Calculated properties

When rhombohedral NH₄NaLi₂Lu₂Be₂ScF₁₇ [R3] is calculated with DFT (r2SCAN), the ΔE_f is -3.21 eV/atom. When cubic Ti₃In [Pm3̄m] is calculated with DFT (r2SCAN), the ΔE_f is -0.19 eV/atom. When hexagonal Ti₆SnC₃ [P6₃/mmc] is calculated with DFT (r2SCAN), the ΔE_f is -0.73 eV/atom. We ran DFT (r2SCAN) on tetragonal NaMgZnAlS₄ [I4̄] and found that its ΔE_f is -1.33 eV/atom. When V2WC2 [P63mc] is calculated with DFT (r2SCAN), the ΔE_f is -0.37 eV/atom. When hexagonal Hf₃Nb₂Al₃N [P6₃/mcm] is calculated with DFT (PBEsol), the ΔE_f is -0.73 eV/atom. We ran r2SCAN+rVV10 on cubic ordered Ga₀.₈₇₅Al₀.₁₂₅Sb [F4̄3m] and found that its ΔE_f is -0.21 eV/atom. We ran DFT (r2SCAN) on tetragonal NaTa₆C₆F₂ [P4̄m2] and found that its ΔE_f is -1.16 eV/atom. When hexagonal Hf₂Si [P6₂22] is calculated with DFT (r2SCAN), the ΔE_f is -0.77 eV/atom. Experiment gives Hf2Si (I4/mcm) a formation enthalpy of -188.3 kJ/mol, or -0.6505 eV/atom. We ran DFT (r2SCAN) on tetragonal SrGe₂As₂ [P4₂mc] and found that its ΔE_f is -0.56 eV/atom. We ran DFT (r2SCAN) on HfN [P-6m2] and found that its ΔE_f is -1.53 eV/atom. As measured, HfN (B1, Fm-3m) has a formation enthalpy of -88.2 kcal/mol, or -1.91 eV/atom (298 K). We ran DFT (r2SCAN) on Nd3Pt2Al7 [R-3m] and found that its ΔE_f is -0.82 eV/atom.